| Formula | Symmetry | Functional | Result |
|---|---|---|---|
| Sc$_{2}$Mn$_{3}$Ru | P6$_{3}$/mmc | r2SCAN | magnetic moment 0.00 μ_B/atom |
| YbZn$_{2}$Sb$_{2}$ | P$\bar{3}$m1 | r²SCAN+rVV10 | elastic stiffness C11 94.3 GPa; elastic stiffness C12 45.5 GPa; elastic stiffness C13 34.6 GPa; elastic stiffness C33 83.1 GPa; elastic stiffness C44 14.4 GPa; elastic stiffness C14 3.8 GPa |
| Fr$_{2}$Bi$_{2}$O$_{5}$ | P1 | r2SCAN | electron eff. mass (12° off the (100) normal) 1.5 m₀; effective mass of electrons at an angle of 7° to the crystallographic c axis 4.1 m₀; effective mass of electrons at an angle of 21° to [11$\bar{1}$] 5.7 m₀ |
| HfZrNi4Ga2 | P-6m2 | r2SCAN | volume 14.2 Å3/atom |
| Zr$_{2}$ZnAs | Amm2 | r2SCAN | mean imaginary part of the interband dielectric function from 800 to 2500 nm 22 |
| ScPt$_{5}$Sb | P4/mmm | r2SCAN | electronic DOS at the Fermi energy 0.12 per eV per atom |
| Ti$_{2}$MnCo | P4/mmm | r2SCAN | ρλ figure of merit along the worst transport axis 25.8 ×10⁻¹⁶ Ω m² |
| Mg$_{2}$Au$_{2}$Ga$_{3}$ | C2/m | r2SCAN | ΔH$_{f}$ -0.32 eV atom⁻¹ |